copper phosphide (CuP2) [P2_1/c], under uniaxial strain of +2.4% in the [010] direction by HSE06+D3(BJ) => calculated minimum direct band gap 1.488 eV